cubic rhodium [No. 225], freestanding 0.83-nm-diameter nanowire oriented along the [100] direction, 15 atoms/cell by PBEsol on rescaled r2SCAN geometries (remark: functionals differ widely on its moments) -> maximum magnetic moment per atomic site 0.19 Bohr magnetons, lowest signed atom-resolved magnetic moment (positive along the largest moment) -0.07 Bohr magnetons, summed site magnetic moments Σm_i per 15-atom cell 1.26 Bohr magnetons
cubic ruthenium aluminide [No. 221], freestanding (110) thin film (t = 1.9 nm), 9 monolayers by RPBE on rescaled r2SCAN geometries (remark: functionals differ widely on its moments) -> maximum magnetic moment per atomic site 0.00 Bohr magnetons